Computed values

Within HISS, a vacant O site (Va$_\text{O}$) in zircon-type ZrSiO$_4$ (net spin 1 μB at charge +1 and 0 μB at charge 0) (remark: one charge is never the lowest (negative U); this method missed its lab check) is found to have a (+/0) donor level above the valence band of 3.78 eV and a (+/0) donor level below the conduction band of 3.63 eV.
Cu on the Ti site (Cu$_\text{Ti}$) in antiferrodistortive TiSrO$_3$ (net spin 1 μB at charge 0 and 2 μB at charge -1, in a metastable form at charge 0) was studied in HSE (remark: may be a broken-symmetry spin state; depends on the cell's size; the host itself traps this carrier about as well; may include a distortion of the host itself), where its (0/−) acceptor level above the valence band equals 0.17 eV and its (0/−) acceptor level below the conduction band equals 3.18 eV.